Simulation summary

monoclinic ordered Ba₀.₂₅Sr₀.₂₅Ca₀.₅F₂ [#10] | GGA-PBEsol | mean distance from Ba to its 8 nearest neighbours 2.593 Å | mean distance from Sr to its 8 nearest neighbours 2.487 Å